Computed values

gas-phase dissociation VEt3(OH) → VEt3 + OH
functional: PBE0-D3(BJ)//ωB97X-D3(BJ)
remark: not checked against measurements
bond strength (BDE, 0 K): 4.24 eV

reaction Ru(EtCp)2(g) + Al(C2H5)3(g) → RuAl(s) + 11/6 EtCpH(g) + 7/2 C2H4(g) + 1/6 CH4(g), EtCpH: 1-ethylcyclopentadiene
functional: RPBE//rev-vdW-DF2
remark: this method missed its lab check, putting depositions too far uphill
ΔEel for the reaction: 0.84 eV
ΔrG at 200 °C, pi = 1 bar for every gas: -1.93 eV
ΔrG at 300 °C, pi = 1 bar for every gas: -2.45 eV
ΔrG at 400 °C, pi = 1 bar for every gas: -2.97 eV

β-Si3N4(0001) with 6.0 F and 6.0 NH per nm², band of the antisymmetric Si-N stretch of NH bonded to two Si (mixed with the bend of NH bonded to two Si; Si-F stretch of F bonded to Si; 9 modes per cell), 1.5 nm² cell
functional: r²SCAN+rVV10
mean length of the bonds involved in the stretch: 1.695 Å
longitudinal interatomic force constant (Cartesian IFC) of the bond: 22.3 eV/Å²
participation of the named motion in the band: 74 %

OsAl (Pm-3m), chemical (antisite) disorder, long-range order parameter 0.00, where 1 is ordered and 0 random, begun with parallel moments
functional: r²SCAN on PBEsol geometries
remark: the lattice partly rebuilt itself on relaxing; a cell changed shape, which a film might not allow; this functional tends to overestimate metals' moments; relaxed without spin
average local moment magnitude: 0.00 Bohr magnetons
maximum absolute atomic magnetic moment: 0.07 Bohr magnetons

the reactant complex of the gas-phase protolysis Ru(acac)3 + HCl → Ru(acac)2Cl + Hacac, doublet; Hacac: acetylacetone (enol), acac: acetylacetonate
functional: r²SCAN-D4//ωB97X-D3(BJ)
remark: not checked against measurements
ΔH_298 with respect to the isolated reactants: -36.7 kJ/mol

aqueous complexation reaction Ga(H2PO4)2(H2O)4⁺ + H2PO4⁻ = Ga(H2PO4)3(H2O)3⁰ + H2O, ligand, in any protonation state: phosphate
functional: r²SCAN-D4/SMD//B3LYP-D4 with 12 explicit outer waters
remark: the same calculation in ωB97M-V/SMD missed its lab check; the method's mean absolute error on like measurements is 2.9 log units
base-10 logarithm of the binding constant K at 25 °C: 0.3

CH3OH* → CH3O* + H* on acac-precovered Mo(321) (1.8 acac/nm²), 1.67 nm² cell, acac: acetylacetonate
functional: harmonic transition-state theory on optB88-vdW//rev-vdW-DF2
remark: the same calculation in rev-vdW-DF2 missed its lab check on clean surfaces' barriers; the layer has a lower arrangement that the search missed
decadic logarithm of the forward rate coefficient in s⁻¹ at 200 °C: 8.9
decadic logarithm of the forward rate coefficient in s⁻¹ at 300 °C: 9.6
decadic logarithm of the forward rate coefficient in s⁻¹ at 400 °C: 10.1
log10(k_rev/s⁻¹) at 300 °C, per site at unit coverages: -6.2

amorphous ternary oxide containing gallium and zinc in a mole ratio of 1 to 1, Zn atom (bonded to 5 O; 2.96 Å from the defect) at interstitial H (charge -1; as a hydroxyl; nearest metals Zn at 2.4 Å, Zn at 2.5 Å, Ga at 2.6 Å, Ga at 2.8 Å and Zn at 3.0 Å)
functional: r²SCAN
remark: such values missed their lab check; a learned potential made the glass; metals trap two of the electrons; includes a lasting rearrangement of the glass; the sign means little, as η is near 1
QCC C_Q for Zn-67: -17.2 MHz
asymmetry ηQ of the quadrupole coupling tensor: 0.92

bare α-Al2O3(1-102), etch step CH3Cl(g) → CH3 (on 1 O) + Cl (on 1 Al) (CH3Cl breaking its C-Cl bond), 1.22 nm² cell
functional: r²SCAN+rVV10
change Δp in the outward component of the cell's electric dipole moment from the starting surface to the final state with products adsorbed: -0.27 e Å

isolated AlN(0001) slab of 6 cation planes built from the P6_3mc wurtzite phase, 2×2 cell, with 4 × (NH2⁻ added on the positive face and H⁺ added on the negative face) per 33 Å² cell
functional: PBEsol on r²SCAN+rVV10 geometries
remark: not checked against measurements; unsure, as the film's gap is nearly or fully closed in r2SCAN+rVV10; includes the effect of the field from its faces' net charge; the bare film is only metastable
reaction energy relative to the bare film per pair of charges added to the surfaces, with uptake of NH3 (negative if favorable): -2.872 eV

zinc-blende GaP (F-43m), vacancy of P next to interstitial H, charge +1, spin 1/2, about Cs symmetry, nucleus: Ga with 3 P at 2.34 to 2.37 Å, with the most spin
functional: HSE
remark: this charge is never the stable one; the isotropic part lacks core polarization
⁶⁹Ga principal hyperfine coupling constant (smallest in magnitude): 1109 MHz
⁶⁹Ga A-tensor eigenvalue of intermediate magnitude: 1113 MHz
gallium-69 hyperfine parameter along the principal axis of strongest coupling: 1323 MHz

Os (P63/mmc), vacancy-mediated migration of iron, on Os's site, paired with a vacancy of Os
functional: optB86b-vdW on r²SCAN geometries
remark: the same calculation in r2SCAN missed its lab check on differences between solutes
Q with thermal equilibrium vacancies: 6.04 eV
Ea for diffusion at constant cv: 2.74 eV

gaseous Rh(N(CH3)2)Cl2
functional: PBE0-D3(BJ)//ωB97X-D3(BJ)
remark: a ground state's spin is unsure
ΔEST (singlet minus triplet): -1.5 kJ/mol

amorphous form of Ga2O3, O atom (neighbours Ga at 1.84 Å (which has 4 O), Ga at 1.96 Å (4 O), Ga at 2.08 Å (6 O); 2.44 Å from the defect) at interstitial H (charge -1; as H on metal; nearest metals Ga at 1.6 Å, Ga at 1.9 Å, Ga at 2.9 Å, Ga at 3.0 Å and Ga at 3.4 Å)
functional: HSE06 ΔSCF on r²SCAN geometries
remark: not checked against measurements; a learned potential made the glass; usually not the lowest form at this charge; includes a lasting rearrangement of the glass; without the cell's charged background, about 0.2 eV higher per unit of positive charge
O 1s core-level binding energy shift relative to the O average in the defect-free film: -0.91 eV

antipolar orthorhombic (Pbca) Hf0.75Zr0.25O2 doped with 3.12 cat.% Ca, charge-compensated by oxygen vacancies on 1.56% of the O sites, stress-free, one quasi-random Hf23Zr8CaO63 cell
functional: LDA
remark: not checked against measurements
relative energy (polar Pca2_1 phase = 0): -16.9 meV per formula unit

2H-MoTe2, substitutional platinum impurity at the molybdenum site
functional: DD-RSH-CAM
shortest Pt–Te separation, defect charge +1: 2.66 Å
displacement of Pt from the lattice site in charge state +1: 0.33 Å
shortest Pt–Te separation, defect charge 0: 2.66 Å
displacement of Pt from the lattice site in charge state 0: 0.30 Å
shortest Pt–Te separation, defect charge -1: 2.66 Å
displacement of Pt from the lattice site in charge state -1: 0.12 Å

aqueous cleavage of the Si-Si bond of SiF-Si at a corner of a ten-atom cage cut from silicon and capped with H, as on a (111) face (a cluster model of silicon) by HF with H3O⁺, 3 further explicit waters, etchant at 1 mol/L, its parts already together, associative path
functional: ωB97M-V/SMD//B3LYP-D4
remark: this method missed its lab check
electronic energy of the pre-reaction complex with respect to the separated reactants: -27.7 kJ/mol
electronic energy of the first saddle point (Si–F bond making with H transfer) relative to the separated-reactant asymptote: 10.3 kJ/mol
electronic energy of the adduct intermediate relative to the separated reactants: 8.7 kJ/mol
ΔE(TS2) relative to separated reactants, Si-Si bond cleavage with H transfer: 59.1 kJ/mol
electronic energy of the post-reaction complex with respect to the separated reactants: -108.1 kJ/mol

bulk diffusion of Sb in Ru
functional: RPBE
remark: the same calculation in r2SCAN missed its lab check
Sb_Ru–V_Ru pair migration barrier: 2.37 eV

gas-phase ligand exchange Rh(EtCp)(chd) + AlCl3 → Rh(chd)Cl + Al(EtCp)Cl2, chd: 1,3-cyclohexadiene
functional: r²SCAN-D4//ωB97X-D3(BJ)
remark: not checked against measurements
ΔHr(T = 298 K): 129.5 kJ/mol

ordered Hf0.5Zr0.5O2 (Pc), interstitial hydrogen next to a missing oxygen atom, on the O site with 1 Hf + 2 Zr neighbours at a mean 2.11 Å, net spin 1 μB at charge -2 and 0 μB at charge -3
functional: r²SCAN
remark: one charge would lose its carrier to a band; from an extrapolated curve; such barriers missed their lab check, and real ones can be far lower
electron capture barrier from Marcus theory (initial charge state -2): 0.29 eV

CO2 adsorbed on F-terminated Si(100)-(2×1) with one F per dimer atom, coverage 0.85 per nm², intact
functional: r²SCAN+rVV10
remark: at best metastable, as a reacted form is lower in r2SCAN+rVV10
surface deformation energy: 0.01 eV
adsorbate distortion energy: 0.00 eV
interaction energy of the deformed adsorbate and surface: -0.40 eV
nonlocal vdW term of the adsorption energy: -0.16 eV
ΔZPVE upon adsorption: 0.02 eV
largest harmonic wavenumber of the adsorbed species: 2418 1/cm

intergranular hydrogen diffusion along the Σ3(111)[1-10] symmetrical tilt boundary in fcc copper
functional: GGA-PBEsol
remark: the same calculation in r2SCAN missed its lab check
total activation energy for diffusion along [1-10]: 0.40 eV
total activation energy for diffusion along [11-2]: 0.40 eV
activation energy in the easiest direction minus the bulk value: 0.00 eV
segregation-corrected activation energy difference, Qgb + E_seg − Q_bulk (easiest direction): -0.01 eV

a-InGaZnO4, initially bare, after adding HCl at 6.0 nm⁻², recoil ejection of ZnCl from the surface, kick along the outward normal to the group ZnCl as a whole, which has 1 Zn-O and 2 Zn-Cl bonds to the surface and whose Zn lies 1.76 Å below the highest atom, 1.16 nm² cell at 0 K
functional: RPBE on r²SCAN geometries
remark: not checked against measurements; a learned potential made the glass
unrelaxed binding energy of ZnCl (cost of removal as a neutral unit, all atoms fixed): 4.70 eV

amorphous ternary oxide containing indium and zinc in a mole ratio of 5 to 1, O atom (bonded to 2 In and 1 Zn; 1.77 Å from the defect) at interstitial H (charge +1; as a hydroxyl; nearest metals Zn at 2.3 Å, In at 2.4 Å, In at 2.4 Å, In at 2.6 Å and In at 3.7 Å)
functional: r²SCAN
remark: such values missed their lab check; a learned potential made the glass
C_Q (e²qQ/h) of ¹⁷O: 4.12 MHz
asymmetry ηQ of the quadrupole coupling tensor: 0.18